Calculated properties

LAK run on laurionite-type HPbOBr (1 0 0), 7.3 Å slab (remark: doubtful: it includes the strain energy of another functional's geometry) finished: E_surf = 0.40 J/m2
LAK run on SnSiO4 (0 1 0) in #65, 12.9 Å slab (remark: doubtful: it includes the strain energy of another functional's geometry) finished: E_surf = 1.42 J/m2